Computed values

1. Sr2LiAgTe2F2 (P-4m2): RS-DDH theoretical band gap 3.1 eV
2. monoclinic BaSrTl₄O₄ (P2/m): vdW-DF3-opt1 theoretical band gap 1.4 eV
3. hexagonal Sc₃Zr₃MnBi₂ (P6̄2m): PBEsol+DMFT theoretical band gap 0.0 eV
4. monoclinic Hf₇TiMo₂Ir₆ (C2): DFT (r2SCAN) theoretical band gap 0.0 eV